First-principles data

Formula  Space group  Case  Functional  Remark  Result
reaction Al(CH3CH(CH2)CH3)3(g) + Rh(acac)(CO)2(g) → RhAl(s) + CH3CCC(CH3)O(g) + 3 CH3C(CH2)CH3(g) + 2 CO(g) + H2(g) + H2O(g)  -  acac: acetylacetonate  CCSD(T) with measured sublimation enthalpies and rev-vdW-DF2's formation energy of the solid  -  ΔrH(298 K) 1.93 eV
clean Si0.5Ge0.5(001)-2×1  -  band of the Si-H stretch of SiH bonded to two Ge and Si (one mode per cell) at the reacting site after the step SiH4(g) → SiH3* + H* (at the two atoms of one dimer (bare Si and bare Si)), 2.5 nm² cell  r²SCAN+rVV10  the product may have lower forms  harmonic vibrational frequency 2154 cm^-1; band position with Morse anharmonic correction 2074 cm^-1; harmonic wavenumber after deuteration (H → D) 1550 cm^-1
amorphous InGaZnO₄ quenched at 3 K/ps  -  In atom (bonded to 4 O; to 5 O without the defect; 2.29 Å from the defect) at an O vacancy (charge +2; the missing O was bonded to 3 In; nearest metals In at 2.2 Å, In at 2.3 Å, In at 2.4 Å, Zn at 2.8 Å and Ga at 3.4 Å)  r²SCAN  not checked against measurements; a learned potential made the glass; includes a lasting rearrangement of the glass; without the cell's charged background, about 0.2 eV higher per unit of positive charge; with the core hole its sign may differ  In 1s binding energy shift in the initial-state approximation, relative to the In mean in the pristine film 0.90 eV; initial-state ΔBE(In 1s) vs. the same atom without the defect 0.63 eV
amorphous In-Ga-Zn-O (In:Ga:Zn = 3:1:2)  -  In atom (bonded to 5 O at 2.08 to 2.25 Å), defect-free, quenched sample 1  HSE06 on r²SCAN geometries  such values missed their lab check, which had only other elements; a learned potential made the glass  ¹¹⁵In quadrupole coupling C_Q (eQV_zz/h) -141 MHz
theta-Al2O3  C2/m  F on O's site next to a vacancy of Al, in its lowest form at each charge  r²SCAN  the supercell may bias an open shell's anisotropy; not checked against measurements  minimum principal component of the elastic dipole tensor for q = 0 (positive = expansive) -12.0 eV; intermediate eigenvalue of the elastic dipole tensor in charge state 0 (positive for lattice expansion) -0.3 eV; highest principal component of the elastic dipole tensor, P_max (charge state 0, positive for expansion of the host) 3.7 eV
amorphous sp²-bonded BN  -  one H2 molecule  transition-state theory on r²SCAN on r²SCAN+rVV10 geometries  not checked against measurements; the glass is a bond-switching model; for the intact gas, which may also react with the glass; uncertain by an order of magnitude or more; a real film may be far more permeable; in some cells the gas reacts beyond the saddle  log10 of the permeability coefficient in mol/(m·s·Pa) at infinite dilution and 25 °C, median over 5 simulation cells -40.3; log10 of the permeability coefficient in mol/(m·s·Pa) at infinite dilution and 200 °C, median over 5 simulation cells -30.3; log10 of the permeability coefficient in mol/(m·s·Pa) at infinite dilution and 400 °C, median over 5 simulation cells -25.3
reaction Y(SH)(g) → Y(g) + SH(g)  -  -  PBE0-D3(BJ)//ωB97X-D3(BJ)  not checked against measurements; an atom's spin-orbit lowering may be too small  BDE at 0 K 3.80 eV
H-terminated Si(100)-(2×1) (one H per dimer atom)  -  band of the bend of SiH bonded to three Si (6 modes per cell) at the reacting site before the step Si-H* + Hf(NEtMe)4 → Si-Hf(NEtMe)3* + HNEtMe, 1.2 nm² cell  r²SCAN+rVV10  not checked against measurements; this method's intensities are noisy on Si and Ge, and weak ones by twofold or more  surface-normal component of the infrared intensity per cell 0.4 km/mol
gaseous butanol (BuOH)  -  C atom (bonded to 2 H, O and C), isolated molecule  RPBE ΔSCF on r²SCAN+rVV10 geometries  -  C 1s binding energy (referenced to the vacuum level, calibrated to one measured line) 292.00 eV; ΔEB(C 1s) relative to C bound to 4 H in CH₄(g) 1.16 eV
aqueous oxidation of the Si-B bond of SiH2(OH)-BH3⁻ (a cluster model of boron-doped silicon) by H2O2  -  3 further explicit waters, etchant at 1 mol/L, one-step oxidation  r²SCAN-D4/SMD//B3LYP-D4  this method missed its lab check; B3LYP-D4 and ωB97M-V disagree, so the saddle may be misplaced  ΔG‡(25 °C, largest rise from reactants or any earlier minimum) 76.3 kJ mol⁻¹; base-10 logarithm of the per-bond Eyring rate in s⁻¹ at 25 °C and an etchant concentration of 1 mol L⁻¹ -0.6
α-cristobalite SiO₂(101) with 4.9 Q³ silanols/nm²  -  O atom (in C4H10AlO4; bonded to 2 O) of the adsorbed product of the step O-AlMe(OiPr)* + O3 → O-Al(OiPr)(OOOMe)* (earlier: AlMe2(OiPr) monomer binds at O-H and loses Me as CH4), coverage 0.61 per nm²  r²SCAN on r²SCAN+rVV10 geometries  the product may have lower forms; less sure, as electrons probably drifted into a level that the hole pulls down  net Bader charge of the core-ionized oxygen atom, core-hole charge included 0.02 e; adsorbate Bader electron gain in the core-hole state (overstates charge transfer) 0.10
gaseous SnCl3(NEt2)  -  name: trichloro(diethylamido)tin  B2GP-PLYP-D3(BJ)//ωB97X-D3(BJ)  not checked against measurements  ionisation energy (vertical) 8.81 eV; EA (vertical) 0.52 eV; adiabatic electron affinity 1.89 eV; anion VDE 3.13 eV
tetragonal (P42/nmc) ZrO2 with uncompensated vacancies on 1.56% of the O sites  -  clamped to the polar phase's (111) plane at 0% biaxial strain, in its own lowest orientation, Zr32O63 cell  r²SCAN  not checked against measurements  minimum pseudocubic lattice parameter 5.090 Å; median of the three pseudocubic lattice parameters 5.091 Å; length of the longest pseudocubic cell edge 5.229 Å
AlN (wurtzite), Er content 41.7% of cation sites  -  stress-free, one quasi-random Al28Er20N48 cell  r²SCAN+rVV10  -  average Bader charge of Al 2.48 e; average Bader charge of Er 1.89 e; average Bader charge of N -2.23 e
Ni(CO)₂⁻ formation through loss of neutral N₂ in DEA to gaseous Ni(CO)₂(N₂)  -  -  B2GP-PLYP-D3(BJ)//ωB97X-D3(BJ)  not checked against measurements; the double hybrid and the other functionals disagree; spin-contaminated  thermodynamic threshold (T = 0 K) 2.22 eV
bare Ru(0001)  -  reaction Ru(EtCp)2 → C14H17Ru* + H* (by C-H scission; Ru(EtCp)2 = bis(ethylcyclopentadienyl)ruthenium) at a full inhibitor layer of 3-hexyne (bound by hexyne → C6H9* + ½ H2; 3.2 per nm²), 1.57 nm² cell, gas at 10 Pa  transition-state theory on r²SCAN+rVV10  not checked against measurements; an unconfirmed saddle; assumes that the H is carried off; with estimated vibrations  log10 of the net rate per site in s⁻¹ at 150 °C, ignoring competing reactions -12.5; log10 of the net rate per site in s⁻¹ at 250 °C, ignoring competing reactions -10.4; log10 of the net rate per site in s⁻¹ at 350 °C, ignoring competing reactions -9.0